| crystal | space group | system | theory | result |
|---|---|---|---|---|
| AuAsTe | C2/m | (001) surface, 13.1 Å film | DFT (PBEsol) | surface energy 0.3 J/m2 |
| strontium gallium silicide SrGaSi | P-6m2 | Ni dopant on a Ga site (Ni_Ga), 1/8 substitution | hybrid DFT (HSE06) | substitution energy -0.5 eV |
| strontium nitride SrN | C2/m | - | BEEF-vdW | density of states within about 0.2 eV of the Fermi level 0.519 states/eV per atom |
| Pt5SSe8Te | P3m1 | neutral S antisite on the Pt site (S_Pt) (site 1 of 5), calculated in a cell of 45 atoms | optB88-vdW | density of states within about 0.4 eV of the Fermi level 0.257 states/eV per atom |